[HSE06] wurtzite AlN (P63mc), interstitial N next to interstitial N, charge +1, spin 1/2, about C1 symmetry, nucleus: N with 2 N at 1.34 to 1.39 Å and 1 Al at 1.78 Å, part of the defect, 1.34 Å from the atom with the most spin: principal ¹⁴N hyperfine value (smallest in size) = 0.29 MHz, principal ¹⁴N hyperfine value (middle in size) = 1.25 MHz, principal ¹⁴N hyperfine value (largest in size) = 60.1 MHz, core-polarization part of the isotropic ¹⁴N hyperfine coupling = -19.0 MHz